Calculated properties

Formula & Space group & System & Theory & Remark & Result \\
\hline
unsupported 8-cation-layer (011) slab cleaved from ferroelectric o-HfO2 (Pca21) & - & polar axis c, with 1 × (O added as a peroxide) on each face per 37 Å² cell & one-shot HSE06 on r2SCAN+rVV10 orbitals and geometries & not checked against measurements; includes the effect of the field from its faces' net charge; the bare film is only metastable; it may have no barrier to the lower form; only metastable & energy change from the bare film (per O added as a peroxide, taking up O2, negative if favorable) 0.261 eV \\
NH2/NH-covered β-Si3N4(0001) (6.0/6.0 per nm²) after addition of HF at 1.3 per nm² & - & recoil ejection of NH3 from the surface, kick along the outward normal to the group NH3 as a whole, which has no covalent bonds to the surface and whose N lies 0.64 Å below the highest atom, 1.50 nm² cell at 0 K, one trajectory after a recoil of 0.4487 eV & r2SCAN molecular dynamics & may be off, as the trajectory didn't conserve energy well & greatest force pulling the NH3 back 0.23 eV/Å; rise of the NH3 at the greatest force 0.59 Å; angle of its flight from the normal (as the NH3 comes clear) 13 degrees; kinetic energy of its lateral motion (as the NH3 comes clear) 0.01 eV; kinetic energy of its rotation and vibration (as the NH3 comes clear) 0.01 eV; kinetic energy of the slab (as the NH3 comes clear) 0.00 eV \\
first intermediate in the aqueous cleavage of the Si-O bond of Si(OH)3-OCH3 (a cluster model of deposited SiO2) by H3PO4 & - & 3 further explicit waters, etchant at 1 mol/L, associative path; at this point: adduct & ωB97M-V/SMD//B3LYP-D4 & - & Si-O Wiberg bond order (bond to the leaving group) 0.61; intrinsic atomic orbital charge on the central Si 1.87 e; intrinsic atomic orbital charge on the leaving O -0.79 e \\
volume diffusion of boron in rhodium & - & - & RPBE & the same calculation in r2SCAN missed its lab check & activation energy including any defect formation 2.04 eV \\
amorphous indium-gallium oxide (1:1 In:Ga) & - & O atom (bonded to 2 In and 1 Ga; to 2 In and 2 Ga without the defect; 2.76 Å from the defect) at an O vacancy (charge 0; the missing O was bonded to 3 In and 1 Ga; nearest metals In at 1.6 Å, In at 2.0 Å, Ga at 2.4 Å, In at 2.4 Å and In at 3.7 Å) & DFT-r2SCAN & such values missed their lab check; a learned potential made the glass & quadrupole coupling C_Q of ¹⁷O 5.44 MHz; field-gradient asymmetry η 0.61 \\
shorted thin-film capacitor of wurtzite-structured Al0.75Y0.25N(0001) with Hf-terminated HfN(111) as top and bottom electrodes & - & 8 cation planes thick, ordered alloy with zigzag chains of the rarer cation, rock-salt HfN strained to fit the film, abrupt single-domain model & LDA on r2SCAN+rVV10 geometries & not checked against measurements & out-of-plane electric field in the film (negative if it opposes the polarization) 2.7 MV/cm \\
diamond (carbon) & - & Ti_C, net spin 0 μB at charge 0 and 1 μB at charge -1 & r2SCAN + one-dimensional multiphonon theory with HSE06 coupling & the carrier changes its orbital on the way; from an extrapolated curve; depends on where the coupling is taken; such values missed their lab check badly, and real capture can be far faster & direct multiphonon capture cross-section at 300 K (electron capture at charge 0) 1.8e-14 cm² \\
bare InP(110) & - & reaction Zn(C2H5)2(g) → ZnC2H5* + C2H5* (dissociative adsorption; ZnC2H5 goes to the P atom and C2H5 to the In atom) at two top atoms that face each other across a trough (bare In and bare P), 1.47 nm² cell & transition-state theory on rev-vdW-DF2//r2SCAN+rVV10 & r2SCAN+rVV10 missed its lab check on barriers & log10 of the rate constant of crossing the barrier in s⁻¹ (from the adsorbed state, 400 °C) 12.1 \\
lutetium-doped wurtzite GaN (33.3% of cation sites) & - & (0001) film at +2% biaxial strain, one quasi-random Ga32Lu16N48 cell & DFT-PBEsol & not checked against measurements & longitudinal sound speed along c at open circuit 5.46 km/s \\
amorphous gallium-zinc oxide (5:1 Ga:Zn) & - & Ga atom (bonded to 4 O; to 5 O without the defect; 2.19 Å from the defect) at an O vacancy holding two H (charge +2; as one H on metal and a hydroxyl; the missing O was bonded to 3 Ga; nearest metals Ga at 1.8 Å, Ga at 2.0 Å, Ga at 2.2 Å, Ga at 3.1 Å and Zn at 3.6 Å) & LAK on r2SCAN geometries & such values missed their lab check; a learned potential made the glass & quadrupole coupling C_Q of ⁷¹Ga -21.5 MHz \\
zirconium silicate & I41/amd, no. 141 & Ti_Si & DD-RSH-CAM & less sure for a partly filled d or f shell; a charge may not be stable; the carriers may be the host's own; this method missed its lab check & transition level above valence band (-1/-2) 7.72 eV; transition level below conduction band (-1/-2) 0.28 eV \\
Ru(acac)3 adsorbed on Ru(0001) precovered with 5.0 CH3 per nm² & - & 1.59 nm² cell, acac: acetylacetonate & optB88-vdW//rev-vdW-DF2 & the same calculation in rev-vdW-DF2 missed its lab check on clean surfaces & adsorption energy (negative if bound) -1.60 eV; change in adsorption energy from the clean surface (positive if weaker) 1.47 eV \\
gaseous TaF2Cl2 & - & name: dichlorodifluorotantalum & G0W0@ωB97X-D3(BJ)//ωB97X-D3(BJ) & not checked against measurements & binding energy of occupied level 7 (counted from the highest, with levels of like energy grouped) 14.5 eV; binding energy of occupied level 8 (counted from the highest, with levels of like energy grouped) 15.7 eV; binding energy of occupied level 9 (counted from the highest, with levels of like energy grouped) 16.0 eV; binding energy of occupied level 10 (counted from the highest, with levels of like energy grouped) 16.4 eV; binding energy of occupied level 11 (counted from the highest, with levels of like energy grouped) 16.5 eV; binding energy of occupied level 12 (counted from the highest, with levels of like energy grouped) 17.4 eV \\
alpha-Al2O3 & R-3c & Hg on Al's site, net spin 1 μB at charge +2 and 2 μB at charge +1 & DFT-HSE06 & - & mass-weighted displacement ΔQ between the charge states (+2/+1) 1.64 amu^½ Å; largest displacement of an atom between the charge states (+2/+1) 0.10 Å \\
reactant complex (RC) of WOCl4 + CH3C(O)OH → WO(CH3C(O)O)Cl3 + HCl, a gas-phase protolysis & - & singlet & ωB97X-D3(BJ) & - & entropy at 298 K and 1 bar relative to the separated reactants -159.8 J/(mol K); total Hirshfeld charge on the first reactant's atoms -0.17 e \\
La2O3(0001) (hexagonal phase, clean surface) & - & surface O atom (bonded to 4 La; 0.9 Å below the adsorbate-free surface's top heavy atom; one of 3 alike) beside reacted hexafluorobutadiene (split into 3 × F (on La) and C4F3 (on La and O)), coverage 0.83 per nm² & PBEsol ΔSCF on r2SCAN+rVV10 geometries & its lab check passed, but had no case like this; other products may be lower; a little less sure, as it converged slowly & core-level O 1s binding energy (from the vacuum level of the adsorbate-free surface, calibrated to one measured line) 533.49 eV \\
zirconium disilicide & Cmcm, no. 63 & Cl_i diffusion, at rest Cl takes a site of Si and pushes that atom out, in the slowest direction, along [010] & r2SCAN+rVV10 + harmonic transition-state theory on rescaled r2SCAN geometries and vibrations & not checked against measurements; one saddle of the network is mostly a move of host atoms, with an assumed prefactor; most of the impurity would be trapped at vacancies, so a measured diffusivity would be lower; reaching this path from the most stable site may cost more & log10 of the diffusivity in m²/s (100 °C) -40.8; log10 of the diffusivity in m²/s (400 °C) -25.8; log10 of the diffusivity in m²/s (800 °C) -19.0; activation energy of diffusion (Arrhenius slope at 400 °C) 2.47 eV; log10 of the diffusion prefactor D0 in m²/s (400 °C) -7.3 \\
aqueous cleavage of the Si-N bond of Si(SiH3)(NH2)2-NHSiH3 (a cluster model of silicon-rich nitride) by HF with H3O⁺ & - & 3 further explicit waters, etchant at 1 mol/L, its parts already together, associative path & PBE0-D3(BJ)/SMD//B3LYP-D4 & this method missed its lab check & Gibbs energy of the first transition state relative to the separated reactants (Si-O forms, 25 °C) -14.4 kJ/mol; Gibbs energy of the first intermediate relative to the separated reactants (adduct, 25 °C) -36.4 kJ/mol; Gibbs energy of the second intermediate relative to the separated reactants (adduct, 25 °C) -78.9 kJ/mol; Gibbs energy of the third transition state relative to the separated reactants (Si-F forms and 2 H transfers, 25 °C) -37.3 kJ/mol \\
transition state for diffusion of B into the Mo/Si-terminated tetragonal MoSi2(110) surface & - & 1.9 B atoms/nm², between its most stable site up to 2.15 Å deep and that 2.15 to 4.3 Å deep & rev-vdW-DF2 & the saddle leads to a state with a displaced host atom & height of B above the clean surface's top atoms -1.74 Å; distance from B to the nearest Si 1.99 Å; distance from B to the nearest Mo 2.22 Å; Bader charge of B -0.94 e \\
aluminum & Fm-3m, no. 225 & random substitution of aluminum by palladium, 2.9 per 100 lattice sites & LDA on PBEsol geometries & - & density of states at the Fermi level 0.40 states/(eV atom) \\
adsorbate-free buckled-dimer Si(100)-p(2×2) surface & - & one impact of a neutral 50 eV Xe atom, incident along the normal, aimed at a point 0.1 Å from the highest Si atom, on a line that passes 0.10 Å from Si at the top and 1.82 Å from Si 1.4 Å below the top, slab at 0 K, depths below the host's highest atom, negative above it & r2SCAN molecular dynamics & the slab is thin for this impact; one trajectory, not a mean & depth of the projectile (at 42.3 fs) -0.89 Å; depth of the projectile (at 54 fs) -0.26 Å; depth of the projectile (at 111.3 fs) 2.27 Å; depth of the projectile (at 228.4 fs) 4.75 Å; depth of the projectile (at 354.4 fs) 5.32 Å; depth of the projectile (at 522.4 fs) 4.96 Å \\
4H-silicon carbide & - & defect pair of a Cl dopant on a C site and a vanadium dopant on a Si site, in its lowest form at each charge & DFT-r2SCAN & the spin is unsure; not checked against measurements & relaxation volume (charge +1, Fermi level at the valence band top) 15.1 Å³; relaxation volume (charge +1, Fermi level at the conduction band bottom) 15.5 Å³; slope of the formation energy with tensile biaxial strain in the (001) plane (charge +1, Fermi level at the valence band top) -530 meV/%; slope of the formation energy with tensile strain under uniaxial stress along [100] (charge +1, Fermi level at the valence band top, minimum over orientations) -217 meV/%; slope of the formation energy with tensile strain under uniaxial stress along [100] (charge +1, Fermi level at the valence band top, maximum over orientations) -203 meV/% \\
OH-covered a-SiO2 with 4.1 OH sites per nm² & - & reaction O-H* + Ta(NMe2)5 → O-Ta(NMe2)4* + HNMe2 (first ligand exchange), 1.45 nm² cell & r2SCAN+rVV10 & one patch of a glass that a learned potential made & length of the new Ta-O bond in the product 1.98 Å \\
O-doped 2H-MoS2 (P63/mmc, 6.25% of S sites substituted, 2.3×10²¹ cm⁻³) & - & bulk layered crystal, periodic array of neutral dopants, at the undoped r2SCAN+rVV10 lattice, no spin-orbit coupling & TASK on r2SCAN+rVV10 geometries & not checked against measurements & energy of the conduction valley at K relative to the valley between Γ and K (undoped host) -0.071 eV; change on doping in the energy of the conduction valley at K relative to the valley between Γ and K -0.199 eV \\
AbC/AbC-stacked PtSSe over PtSe2 (S, Pt and Se planes from the bottom up) & - & sites lettered from the bottom, anions in capitals, strained to a common lattice & HSE06 on r2SCAN+rVV10 geometries & not checked against measurements & valence band maximum relative to the vacuum above (at 0.21 of the way from Γ to K) -5.086 eV; share of the valence band maximum on layer 1 from the bottom 62 %; share of the valence band maximum on layer 2 from the bottom 38 %; conduction band minimum relative to the vacuum above (at 0.52 of the way from Γ to M) -4.046 eV; share of the conduction band minimum on layer 1 from the bottom 27 %; share of the conduction band minimum on layer 2 from the bottom 73 % \\
amorphous indium-gallium oxide (1:2 In:Ga) & - & O atom (neighbours Ga at 1.80 Å (which has 3 O), Ga at 1.89 Å (4 O); 1.94 Å from the defect) at an O vacancy with one H 3.7 Å away (charge 0; as H on metal; the missing O was bonded to 3 Ga; the metals nearest to the vacant site are Ga at 1.8 Å, Ga at 1.9 Å, In at 2.7 Å, Ga at 2.9 Å and Ga at 3.8 Å) & DFT-r2SCAN & not checked against measurements; a learned potential made the glass; this form is never the stable one in HSE06 & isotropic ¹⁷O hyperfine coupling -94.0 MHz; principal ¹⁷O hyperfine value (smallest in size) -83.0 MHz; principal ¹⁷O hyperfine value (middle in size) -84.0 MHz; principal ¹⁷O hyperfine value (largest in size) -114 MHz \\
reaction Cu(P(CH3)3)(Cp)* → Cu(P(CH3)3)* + (Cp)* on Al-terminated θ-CuAl2(001) precovered with 15.9 Al per nm² & - & 1.83 nm² cell & RPBE//rev-vdW-DF2 & the saddle has no imaginary mode on a rigid slab; the saddle is mainly another motion than the bond's breaking & energy of the transition state relative to the gas-phase reactant -0.41 eV; energy of the transition state less that on the clean surface, both relative to the gas 0.05 eV \\
(CH3)2NNH2 adsorbed on the Mo(110) surface precovered with 3.6 × 10^14 PF3/cm² & - & 1.12 nm² cell & RPBE//rev-vdW-DF2 & the same calculation in rev-vdW-DF2 missed its lab check on clean surfaces & adsorption energy (negative if bound) -0.68 eV; change in adsorption energy from the clean surface (positive if weaker) -0.06 eV \\
reaction Ni(CH2CHCH2)(Cp)* → Ni(CH2CHCH2)* + (Cp)* on Al/Ni-terminated NiAl(110) precovered with 3.0 (Cp) per nm² & - & 1.64 nm² cell & rev-vdW-DF2 & this method missed its lab check on clean surfaces' barriers; the barrier may be too high, as the path starts above the reactants' lowest state; DFT didn't follow the whole path & activation barrier from the adsorbed reactant 2.15 eV; energy of the transition state relative to the gas-phase reactant 1.61 eV \\
elementary step SiBr2I* → SiBr2* + I* on the Si-terminated (210) surface of HfSi (cell with b < c < a) & - & - & r2SCAN+rVV10//rev-vdW-DF2 & not checked against measurements & reaction energy (each species adsorbed separately) -0.31 eV \\
amorphous In-Ga-Zn-O (In:Ga:Zn = 2:3:1) & - & O atom (neighbours Ga at 1.82 Å (which has 4 O), Ga at 1.84 Å (4 O), In at 2.25 Å (6 O)), defect-free, quenched sample 3 & DFT-r2SCAN & not checked against measurements; a learned potential made the glass & initial-state O 1s binding-energy shift (relative to its element's mean in the defect-free film) -0.10 eV \\
AlTiN2 & I41/amd, no. 141 & Ar bound to the Ti vacancy, Ar next to 6 N and 7 Ti and 5 Al, one Al atom moved from its own site to a site of Ti & DFT-r2SCAN & - & Bader charge of Ar -0.16 e; Bader volume of Ar 13.0 Å³ \\